Pb4Se3Te (space group Fmmm); vdW-DF-cx (remark: doubtful: it includes the strain energy of another functional's geometry); E$_{form}$ -0.56 eV per atom